First-principles data

tetragonal TaNbAl2 in P4/mmm by PBEsol => density of states within about 0.4 eV of the Fermi level 0.485 states/eV per atom
monoclinic Zr2TiS4Se2 in Cm, neutral point defect V_S (site 4 of 4), 36-atom supercell by optB86b-vdW => net spin moment of the cell 1.916 μB, largest spin moment on one atom 0.397 μB
orthorhombic BaPd2P2 in Cmme by HSE06 => density of states within about 0.4 eV of the Fermi level 0.430 states/eV per atom
monoclinic NiVO4(001) surface in C2/m, 18.0 Å thin film by HSE06 => ionization energy 7.68 eV
Ta2W3, (001) film, about 8 Å thick ({100} on the underlying cubic axes) by r2SCAN => work function 4.09 eV
tetragonal Ta2MoO6 in P4_2/mnm by PBEsol => volume 11.5 Å³/atom
cubic TiFeCuAl(110) surface in F-43m, 4.1 Å thin film by HSE06 => theoretical band gap 0.00 eV
Hf2WSi2 in P4/mbm, (101) surface, 13.0 Å film by optPBE-vdW => density of states within about 0.2 eV of the Fermi level 0.477 states/eV per atom
tetragonal Ca8Sb5Te in I-4, point defect As_Sb (site 1 of 2), substitution level 1/10 by PBEsol => substitution energy -0.19 eV
orthorhombic Rb2PdP2 in Cmcm, neutral point defect P_i, 30-atom supercell, elemental reference states by WC (remark: doubtful: it includes the strain energy of another functional's geometry) => defect formation energy 0.34 eV
orthorhombic YTa2N4 in Cmcm, point defect B_N (next to 3 Ta and 2 Y), substitution level 1/24 by r2SCAN => density of states within about 0.4 eV of the Fermi level 0.060 states/eV per atom
LiNbO3-type ZnTiO3 in R3c, vanadium-for-titanium substitution, substitution level 1/8 by r2SCAN => lattice constant a 5.077 Å, lattice constant c 13.72 Å, change in volume per atom -0.467 %
trigonal CdHgSSe in P3m1 by LDA => shear modulus (Hill average) 11.62 GPa, Young's modulus (Hill average) 32.84 GPa, elastic constant C11 77.41 GPa, elastic constant C12 57.09 GPa, elastic constant C13 50.88 GPa, elastic constant C33 95.46 GPa
monoclinic Ta4W3Mo4(110) surface in C2/m, 13.3 Å thin film by HSE06 (remark: doubtful: it includes the strain energy of another functional's geometry) => surface energy 3.35 J/m2
rhombohedral AuSb(11-20) surface in R-3m, 4.1 Å thin film by PBEsol => density of states within about 0.2 eV of the Fermi level 0.304 states/eV per atom
fcc RuH(110) surface, 11.2 Å thin film by SevenNet-0 (machine-learned potential) => surface energy -0.02 J/m2
monoclinic Cu2CdSnSeTe3 in Cm by PBEsol => bulk modulus 54 GPa
cubic ScNi4Ga in F-43m, point defect Au_Ni, substitution level 1/16 by PBEsol => density of states within about 0.4 eV of the Fermi level 0.772 states/eV per atom
hexagonal SrAuAs in P-6m2 by PBEsol => energy of formation -0.93 eV/atom
monoclinic HfZrSe2Te2 in C2/m by r2SCAN+D3(BJ) (remark: doubtful: a label or description may not fit the structure that was computed) => lattice constant a 6.700 Å
orthorhombic GdTe3 in Cmcm by rVV10 (remark: without LO-TO splitting) => top optical phonon 143 cm-1
trigonal Ti6NO2 in P-31m by PBEsol+DMFT => largest lasting moment of a d shell in the paramagnet 0.112 μB, largest instantaneous moment of a d shell 1.580 μB
trigonal Y2CI2 in P-3m1, two-dimensional crystal, 1 monolayer by HSE06+D3 => electron affinity 4.42 eV
tetragonal Nb4Mo(101) surface in I4/m, 8.8 Å thin film by PBEsol => theoretical band gap 0.00 eV
orthorhombic Pd4AgAu3Zn2 in Amm2 by r2SCAN => energy of formation -0.34 eV/atom
monoclinic Ti2CrTa3C6 in C2/m by optPBE-vdW => density of states within about 0.4 eV of the Fermi level 0.353 states/eV per atom, spin polarisation near the Fermi level 8.92 %, largest spin moment on one atom 1.610 μB
trigonal SrSn2 in P-3m1, point defect As_Sn, substitution level 1/18 by PBEsol => density of states within about 0.4 eV of the Fermi level 0.217 states/eV per atom
monoclinic Sn3Si5C3Ge5 in Pm, point defect Bi_Ge (site 1 of 5), substitution level 1/10 by HSE06 => density of states within about 0.4 eV of the Fermi level 0.111 states/eV per atom
La5Ni2Sb in Fmmm, Bi substituting for Sb, 1 in 4 by HSE06 => density of states within about 0.4 eV of the Fermi level 0.890 states/eV per atom
Mg6LaCu2 in P4/mmm, Mn substituting for Cu, 12.5% Mn by PBEsol (remark: doubtful: the k-mesh, or the interpolation on it, may be too coarse) => density of states within about 0.4 eV of the Fermi level 0.575 states/eV per atom, spin polarisation near the Fermi level -6.36 %
Rh2Sb in Pnma, neutral Sb-on-Rh antisite (site 2 of 2), 24-atom cell by PBEsol => density of states within about 0.4 eV of the Fermi level 0.567 states/eV per atom
MgSb2F8, neutral point defect V_F (site 3 of 3) in a sheet, 33-atom supercell by HSE06 (remark: doubtful) => ionization energy 5.35 eV